First-principles data

BaMgS2 (Pnma) was studied in r2SCAN, where its formation energy equals -2.02 eV/atom. monoclinic Gd2 O5 Sn1 (Cm, monoclinic) was studied in r2SCAN+rVV10, where its formation energy equals -3.10 eV/atom. Within r2SCAN+rVV10, monoclinic Sb3 Si2 (C2/m, monoclinic) is found to have a formation energy of 0.14 eV/atom. Within r2SCAN+rVV10, V2Au3P3 (P-6m2) is found to have a formation energy of -0.38 eV/atom. Within r2SCAN+rVV10, trigonal As1 Hf1 Mg2 (P3̄m1, trigonal) is found to have a formation energy of -0.29 eV/atom. orthorhombic Al2 Hf1 Se5 (Cmcm, orthorhombic) was studied in r2SCAN+rVV10, where its formation energy equals -1.16 eV/atom. tetragonal As4 Ba2 Co1 Fe1 Zn2 (P4̄m2, tetragonal) was studied in r2SCAN, where its formation energy equals -0.72 eV/atom. Within r2SCAN+U+rVV10, trigonal iron(III) oxide bromide (P3m1, trigonal) is found to have a formation energy of -1.00 eV/atom. Within r2SCAN, RbTiCdAs2 (Cmmm) (no spin) is found to have a formation energy of -0.66 eV/atom. Within HSE06, monoclinic Fe2 O4 Pb1 (P2₁, monoclinic) is found to have a formation energy of -1.55 eV/atom. tetragonal In1 Mg1 (I4₁/a, tetragonal) was studied in r2SCAN, where its formation energy equals -0.09 eV/atom. triclinic Bi1 In5 Se1 (P1̄, triclinic) was studied in r2SCAN, where its formation energy equals -0.17 eV/atom. Within r2SCAN, monoclinic Ba1 Ca1 O5 Pd2 (P2₁, monoclinic) is found to have a formation energy of -1.72 eV/atom. Within r2SCAN, orthorhombic Ca1 Ni1 Sc2 (Pmc2₁, orthorhombic) is found to have a formation energy of -0.21 eV/atom. Within r2SCAN, orthorhombic In2 Pb1 S4 (Cmcm, orthorhombic) is found to have a formation energy of -0.72 eV/atom. CdGaAlSnP4 (I-4) was studied in r2SCAN, where its formation energy equals -0.39 eV/atom. triclinic Ca2 Ge1 P4 Pt1 (P1̄, triclinic) was studied in r2SCAN, where its formation energy equals -0.89 eV/atom. MgMoF8 (P-421m) was studied in r2SCAN+rVV10, where its formation energy equals -3.02 eV/atom. monoclinic La2 O5 Sb1 (P2₁, monoclinic) was studied in r2SCAN+rVV10, where its formation energy equals -2.94 eV/atom. KLaTc2O6 (Pmn21) was studied in HSE06, where its formation energy equals -2.15 eV/atom. Within r2SCAN, CaZrO (P-3m1) is found to have a formation energy of -1.79 eV/atom. triclinic As1 B5 N4 (P1, triclinic) (spin polarization neglected) was studied in r2SCAN+rVV10, where its formation energy equals -1.06 eV/atom. BaZnW2Te6 (P-1) was studied in r2SCAN, where its formation energy equals -0.56 eV/atom. When B (amorphous) is measured, the formation enthalpy is 0.9 kcal/mol (298 K, relative to crystalline beta boron). monoclinic elemental boron (C2, monoclinic) (spin polarization neglected) was studied in r2SCAN, where its formation energy equals 0.39 eV/atom.